| formula | theory | remark | spacing [Å] |
|---|---|---|---|
| Bi(0001)/brookite-structured TiO2(001) interface | r2SCAN+rVV10 | - | 2.53 |
| Sb(0001)/TiAl-terminated Ti3AlC(001) interface | r2SCAN+rVV10 | - | 2.26 |
| Cu(111) on TiSi2(010) (C49 structure) | r2SCAN+rVV10 | - | 1.88 |
| NiAl(110)/TiO2-terminated BaTiO3(001) interface | r2SCAN+rVV10 | - | 2.02 |
| Cr(110)/B2O3(01−11) interface | r2SCAN+rVV10 | - | 1.71 |
| Ni(111)/YF3(010) interface | r2SCAN+rVV10 | - | 2.22 |
| Zr(0001)/AlF3(11−20) interface | r2SCAN+rVV10 | the interface didn't stay intact | 1.31 |
| Ta(110)/Nb2O5(100) interface | r2SCAN+rVV10 | - | 1.14 |
| TiAl(101) on Al2O3(11−20) (corundum structure) | r2SCAN+rVV10 | - | 1.66 |
| Pd(001)/Sc2O3(110) interface | r2SCAN+rVV10 | - | 2.00 |
| Ni(111)/baddeleyite-structured ZrO2(−111) interface | r2SCAN+rVV10 | - | 1.39 |
| Co(0001)/CoSi2(111) interface | r2SCAN+rVV10 | - | 1.91 |
| AgMg(110)/Al-terminated AlB2(10−14) interface | r2SCAN+rVV10 | - | 1.81 |
| Sn(100)/LaScO3(100) interface | r2SCAN+rVV10 | - | 2.11 |
| Ag(001)/LiAlO2(100) interface | r2SCAN+rVV10 | - | 2.59 |
| Ba(110)/Hf-terminated SrHfO3(101) interface | r2SCAN+rVV10 | - | 1.98 |